Calculations on a ZnAg2SiSe3S(010) slab [#8] with DFT-r2SCAN (remark: on (010), C next to Zn, H to Se) yield a CH4 dissociation barrier relative to the adsorbed molecule at the r2SCAN level of 1.70 eV, a kinetic barrier to dissociative adsorption of CH4 gas with the r2SCAN meta-GGA of 1.578 eV and an ETS(CH4 dissociation, r²SCAN) of 1.58 eV.
Calculations on AlCdSbTe [#31] with DFT-HSE06 yield a calculated minimum vertical gap between the valence and conduction bands of 1.84 eV and a calculated SOC-corrected band gap of 1.61 eV.
Calculations on Ti8O13 [#148] with r²SCAN+U yield a maximum local magnetic moment of 0.63 μB, a saturation magnetization of 0.00 T and an E(lowest non-FM order) − E(FM) of -7 meV per magnetic atom.
With DD-RSH-CAM with spin-orbit coupling, we obtain for AlZnPSe [#160] a calculated Eg^dir − Eg (DD-RSH-CAM) of 0.43 eV.
With DFT-r2SCAN, we obtain for a MnZrSi2(112) slab [#71] a surface energy per unit area of 2.01 J/m².
Calculations on a Pd7Ge(100) slab [#225] with RPBE yield a surface energy per unit area of 1.17 J/m².
With DFT-r2SCAN, we obtain for PbZr3O [#63] a net magnetic moment μ of 0.00 μ_B/atom.
Calculations on anti-K2NiF4-type Bi2Ba4O with DFT-HSE06 yield a heat of formation of -1.60 eV atom⁻¹.
Calculations on CoLiAs [#129] with DFT-PBEsol yield a density of 5.67 g/cm^3, an energy relative to the most stable decomposition products of -20 meV per atom and a density of states at the Fermi energy of 0.76 per eV per atom.
Calculations on LaRhGa3 [Cmcm] with DFT-r2SCAN yield a density of 7.70 g/cm^3, an energy relative to the most stable decomposition products of -19 meV per atom, an E_coh per atom of 4.40 eV atom⁻¹ and a density of states at the Fermi energy of 0.32 per eV per atom.
Calculations on Ir3RuNb2 [#65] with DFT-r2SCAN yield an incompressibility of 302 GPa.
Calculations on a Ga3MnMg2(110) slab [#63] with DFT-r2SCAN yield a ΔE_ads of undissociated NH3 at the r²SCAN level of -0.89 eV.
With DFT-r2SCAN, we obtain for Hf44SrB90 [#65] a heat of formation of -1.03 eV atom⁻¹.
Calculations on orthorhombic perovskite ytterbium chromite with r²SCAN+U yield a net magnetic moment μ of 0.00 μ_B/atom.
Calculations on a PtCaSi3(101) slab [#107] with DFT-r2SCAN yield a surface energy per unit area of 1.08 J/m².
Calculations on InGaTe2 [I4/mcm] with DFT-PBEsol yield a mean atomic volume of 28.5 Å3/atom.